formula, symmetry, system, method, remark, result
*CH3O → *HCHO + *H over W(110), -, -, harmonic transition-state theory on RPBE//rev-vdW-DF2, -, "decadic logarithm of the forward rate coefficient in s⁻¹ at 200 °C 4.5; decadic logarithm of the forward rate coefficient in s⁻¹ at 300 °C 5.9; decadic logarithm of the forward rate coefficient in s⁻¹ at 400 °C 6.9; log10 k_b (s⁻¹ per site, unit coverages) at 300 °C 2.4"
non-polar orthorhombic (Pbcn) HfO2 with La on 6.25% of the cation sites and Nb on 6.25% of the cation sites, -, "stress-free, one quasi-random Hf28La2Nb2O64 cell", r2SCAN+rVV10, -, effective coordination number of lanthanum 6.3; average bond length l_av of La 2.375 angstrom; effective coordination number of hafnium 5.8; average bond length l_av of Hf 2.083 angstrom; effective coordination number of niobium 5.4; average bond length l_av of Nb 1.982 angstrom
"N2/m-HfO2(-111) adsorption system, fluorinated surface with 18.3 fluorine atoms/nm²", -, "molecular adsorption, coverage 0.76 nm⁻²", r2SCAN+rVV10, "the surface is metastable, as it has a lower form", "adsorption-induced deformation energy of the surface 0.06 eV; molecular deformation energy on adsorption 0.00 eV; interaction energy (E_int) of the distorted fragments, adsorbate and surface -0.28 eV; change in nonlocal dispersion energy on adsorption -0.14 eV; change in zero-point energy upon adsorption 0.04 eV; harmonic wavenumber of the highest-frequency adsorbate mode 2440 cm-1"
"ZnEt2 adsorbed on hydroxylated monoclinic ZrO2(-111), with 4.5 bridging OH per nm²", -, "molecular adsorption, coverage 0.75 nm⁻²", r2SCAN+rVV10, a bond of the surface opens, "adsorption-induced deformation energy of the surface 0.56 eV; molecular deformation energy on adsorption 0.78 eV; interaction energy (E_int) of the distorted fragments, adsorbate and surface -2.88 eV; change in nonlocal dispersion energy on adsorption -0.51 eV"
amorphous 2:2:1 indium-gallium-zinc oxide, -, "O atom (bonded to 1 In, 2 Ga and 1 Zn; to 1 In and 2 Ga without the defect; 2.98 Å from the defect) at interstitial H (charge -1; as H on metal; nearest metals Zn at 1.8 Å, In at 1.8 Å, Ga at 2.5 Å, Ga at 3.1 Å and In at 3.2 Å)", HSE06 on r2SCAN geometries, "such values missed their lab check; a learned potential made the glass; usually not the lowest form at this charge; the sign means little, as η is near 1", ¹⁷O QCC (C_Q) 3.10 MHz
TiSi, Pnma, O bound to the Si vacancy, RPBE on rescaled r2SCAN geometries, not checked against measurements, log10 of the vacancy concentration per host atom required to trap 50% of the O at 100 °C -40.2; log10 of the vacancy concentration per host atom required to trap 50% of the O at 400 °C -22.4; log10 of the vacancy concentration per host atom required to trap 50% of the O at 800 °C -14.1
LaPd2Ga2, P4/nmm, r2SCAN-relaxed structure, r2SCAN + Boltzmann transport with a constant mean free path, "this method missed its lab check; a lower, magnetic state may exist; the mean Hall coefficient's sign depends on the scattering that is assumed; the bands' parts of the mean Hall coefficient nearly cancel, so unequal scattering could change even its sign; so anisotropic that a polycrystal's value can lie far from the mean", "weak-field ordinary Hall coefficient at 295 K with the magnetic field along the a axis -1.18 ×10⁻¹⁰ m³/C; R_H (ordinary, B → 0, B ∥ c, T = 295 K, negative if electron-like) 0.490 ×10⁻¹⁰ m³/C; ordinary Hall effect (OHE) coefficient averaged over orientations at 295 K (weak field, negative for electrons) -0.625 ×10⁻¹⁰ m³/C"
TiP2, Pnma, "r2SCAN-relaxed structure, b < a < c", DFT-r2SCAN, -, ballistic conductance per unit area across the (001) plane 0.127 ×10¹⁵ S/m²; ballistic conductance per unit area across the (100) plane 0.202 ×10¹⁵ S/m²; ballistic conductance per unit area across the (010) plane 0.215 ×10¹⁵ S/m²; ballistic conductance per unit area across the (110) plane 0.218 ×10¹⁵ S/m²; ballistic conductance per unit area across the (101) plane 0.187 ×10¹⁵ S/m²; ballistic conductance per unit area across the (011) plane 0.205 ×10¹⁵ S/m²
the aqueous cleavage of the Ti-N bond of Ti(OH)3-NHTi(OH)3 (a cluster model of the oxidised surface of a nitride of Ti) by HF2⁻ with NH4⁺, -, "3 further explicit waters, etchant at 1 mol/L, its parts already together, a path on which the metal first binds the new group", PBE0-D3(BJ)/SMD//B3LYP-D4, "this method missed its lab check; the change with temperature is unreliable; the metal has fewer neighbors than in many solids, so may react far more easily than its film; the metal may hold too few waters; ωB97M-V's barriers on metals are below measured ones; forms with a further bridge, which can be much lower, were left out", decadic logarithm of the Eyring–Polanyi rate per bond in s⁻¹ at 80 °C with the pre-formed etchant complex at 1 mol dm⁻³ 8.4
diamond cubic Si, Fd-3m, "interstitial Ca, net spin 0 μB at charge +2 and 1 μB at charge +1", HISS, such values missed their lab check, "vertical PL energy, conduction band electron captured by the defect at q = +2 0.24 eV; optical ionization energy (vertical) for electron detrapping from charge +1 0.28 eV; E_em^vert (h⁺ capture, initial q = +1) 1.13 eV; vertical photoionization energy for hole emission from charge state +2 1.18 eV"
"electron-induced breakup of a free SiCl2(C2H4) molecule into structurally rearranged SiCl(C2H4)⁺, a neutral chlorine atom and 2 outgoing electrons", -, -, CCSD(T)//ωB97X-D3(BJ), not checked against measurements, thermodynamic threshold energy at 0 K 11.76 eV
wurtzite AlN, -, "H_i-Vac_Al pair, charge -1, spin 1/2, about Cs symmetry, nucleus: N with 3 Al at 1.87 Å, with the most spin", r2SCAN on HSE06 geometries, in a test radical the isotropic part was over 25% off the all-electron value, a_iso(¹⁴N) 45.4 MHz; ¹⁴N anisotropic hyperfine constant b (A∥ = a + 2b) 33.2 MHz